{"formula": "Y2S3", "sg": "P2_1/m", "xc": "MACE-MPA-0 (machine-learned potential)", "volume [Å³/atom]": 25.0}
{"formula": "CaLaGa4", "sg": "F-43m", "xc": "HSE06", "density of states within about 0.2 eV of the Fermi level [states/eV per atom]": 0.481}
{"formula": "CaPd4O8", "sg": "R-3m", "case": "-3% biaxial strain in the (0001) plane", "xc": "r2SCAN", "lattice constant a [Å]": 6.004, "lattice constant c [Å]": 17.17, "density [g/cm³]": 5.519, "mean distance to the nearest neighbour [Å]": 2.052, "shortest distance from O to its first shell of neighbours [Å]": 2.009, "longest distance from O to its first shell of neighbours [Å]": 2.145}
{"formula": "KTlZn2Bi2", "sg": "P-3m1", "xc": "HSE06", "remark": "doubtful: it includes the strain energy of another functional's geometry", "formation energy [eV/atom]": -0.17}
{"formula": "LuLiSn2", "sg": "P4/nmm", "xc": "MS-PBEl", "theoretical band gap [eV]": 0.00}
{"formula": "Mo3InC2", "sg": "P6_3/mmc", "xc": "r2SCAN", "theoretical band gap [eV]": 0.00}
{"formula": "SeO4", "sg": "C2/c", "xc": "LDA", "remark": "not the ground state; doubtful: it relaxed to a cell whose proportions differ from the given one's by over 8%", "magnetic moment [μB/atom]": 0.40}
{"formula": "LuSbO4", "sg": "P2_1/c", "xc": "HSE06", "theoretical smallest direct gap [eV]": 4.433}
{"formula": "CaHgGe", "sg": "P6_3mc", "xc": "vdW-DF-C09", "remark": "doubtful: it includes the strain energy of another functional's geometry", "formation energy [eV/atom]": -0.71}
{"formula": "Rb3Cl2Br", "sg": "P-3m1", "xc": "PBEsol", "electron effective mass [m_e]": 0.40}
{"formula": "CdAlAsTe", "sg": "R3m", "xc": "SevenNet-l3i5 (machine-learned potential)", "shear modulus (Hill average) [GPa]": 18.26, "Young's modulus (Hill average) [GPa]": 48.49, "elastic constant C11 [GPa]": 73.83, "elastic constant C12 [GPa]": 34.06, "elastic constant C13 [GPa]": 29.96, "elastic constant C33 [GPa]": 86.95}
{"formula": "Sr2Mn4GaSi3", "sg": "Amm2", "xc": "BEEF-vdW", "magnetic moment [μB/atom]": 0.81}